Computed values

A neutral Cs vacancy in CsH in P63/mmc (36-atom cell) was studied in r2SCAN meta-GGA, where its mean outward shift of the defect site's first shell of neighbours equals 0.295 Å and its largest shift of a host atom equals 0.315 Å.